According to ωB97M-V//ωB97X-D3(BJ), the gas-phase dissociation SiH(NMe2)⁺ → SiH⁺ + NMe2 (remark: not checked against measurements) has an energy of dissociation at 0 K of 3.73 eV.
According to HSE06 at r2SCAN's lattice, the H–N complex (H_i–N_i) in diamond cubic silicon (space group Fd-3m, No. 227) (q = 0, point group C1) (remark: the structure may be metastable in r2SCAN) has a N–H bond length at the defect (64-site supercell, single k-point) of 1.015 angstrom.
According to r2SCAN meta-GGA, a Lu self-interstitial (Lu_i) in lutetium monosilicide (space group Cmcm, No. 63) (remark: not checked against measurements; its lowest form is Lu on Si's site plus Si interstitial) has a defect formation energy (effective), E_f^eff, for the on-stoichiometry crystal at 300 °C of 6.66 eV.
At the PBEsol on r2SCAN geometries level, molybdenum on a ruthenium site at an antiphase domain boundary lying on (112) in ruthenium aluminide (space group Pm-3m, No. 221) (shift vector 1/2[11-1], laterally offset from the ideal fault structure) (remark: not checked against measurements) shows an E_seg at the site nearest the fault plane, negative for binding of -1.050 eV.
At the CCSD(T)//PBE0-D3(BJ) level, the gas-phase reaction GaF3(NCMe) → GaF3 + MeCN (NCMe: acetonitrile) shows a bond dissociation enthalpy, ΔH_298 of 113.0 kJ/mol.
At the r2SCAN+rVV10 level, wurtzite-type AlN with zinc substituted on 16.7% and hafnium on 16.7% of the cation sites (zero pressure, one Al32Zn8Hf8N48 SQS, single-domain state) (remark: not checked against measurements) shows an elastic constant C11 of 321 GPa, an elastic constant C12 of 144 GPa, an elastic constant C13 of 124 GPa, an elastic constant C33 of 266 GPa and an elastic constant C44 of 95 GPa.
At the r2SCAN (VASP) level, zinc on a gallium site at an antiphase domain boundary lying on (110) in gallium antimonide (space group F-43m, No. 216) (net charge -1 e) (remark: not checked against measurements) shows an E_seg at the site nearest the fault plane, negative for binding of 0.202 eV and a ΔE_seg (most favorable site near the fault, negative = segregation favored) of -0.021 eV.
According to PBE0-D3(BJ)//ωB97X-D3(BJ), the gas-phase ion-pair formation e⁻ + WO → W⁺ + O⁻ + e⁻ (remark: not checked against measurements; includes a large, rough spin-orbit shift; a ground state's spin is unsure) has a thermochemical threshold at 0 K of 13.25 eV.
According to rev-vdW-DF2 on r2SCAN+rVV10 geometries, one H2 molecule in hydrogenated amorphous silicon carbide (SiC:H) with 42% H (modelled as Si40C44H60) (at one cell's bottleneck, in a ring of 9 Si and 9 C atoms, centred 1.65 Å from the nearest atom of the undisturbed glass, closest contact H to H 1.85 Å) (remark: not checked against measurements; the glass is a bond-switching model) has an overall permeation barrier along the optimal minimum-energy path (MEP) through the glass, referenced to the isolated gas species of 0.82 eV and an ETS − E_min for diffusion (TS: highest point of the easiest path through the glass, min: lowest-energy site) of 1.00 eV.
At the optB86b-vdW on r2SCAN geometries level, interstitial Cu in TiB2 (space group P6/mmm) (remark: not checked against measurements; may not be converged with the cell's size; it pushes an atom of B off its site) shows a heat of solution of Cu from bulk copper of 7.93 eV.
According to DD-RSH-CAM, Er on the Al site (Er_Al) in α-alumina (space group R-3c, No. 167) (remark: the carriers may be the host's own; a charge may not be stable) has a most positive stable charge state of 2 e.
At the HSE06+rVV10 on r2SCAN+rVV10 geometries level, isolated Li atom on free-standing monolayer 1H-MoS2 containing a tilt grain boundary of misorientation angle 21.8° made of 5- and 7-membered rings with S-S homoelemental bonds (adsorption site, 120-atom periodic sheet) (remark: the cell has a second, opposite boundary; the spin state depends on the k-mesh) shows an E_HOMO − E_vac (atom side) of -5.51 eV and a LUMO energy relative to the vacuum level on the atom's side of -5.13 eV.